{"formula": "orthorhombic AlN3ScY", "sg": "No. 44", "case": "+3.6% biaxial strain parallel to (001)", "xc": "PBEsol", "m_e* [m_e]": 0.31}
{"formula": "trigonal Ga3InN4", "sg": "No. 156", "case": "-2.4% axial strain along [0001] at fixed cross-section", "xc": "PBE", "m_e* [m_e]": 0.11}